Simulation summary

Task: estimate the PBEsol on r2SCAN geometries result for Ir solute in NiSi (nickel monosilicide) (Pnma) (chemical-potential range limited by precipitation of the pure elements or by vacancies forming spontaneously, without other compounds as competing phases) (remark: not checked against measurements).
Answer: Q_int (equilibrium, Ni-rich, from the most stable site) 3.84 eV and Q_int (equilibrium, Si-rich, from the most stable site) 5.02 eV